Simulation summary

SrMg2N2 in P-3m1; r²SCAN; G: 78 GPa; Young's modulus E: 186 GPa
La2Pt2O7 in Fd-3m; GGA-PBEsol; K_0: 193 GPa